Simulation summary

AM05 predicts that TiNb3CN3 (space group Pm-3m) has a N(E) within ~0.4 eV of E_F of 0.468 states/eV per atom.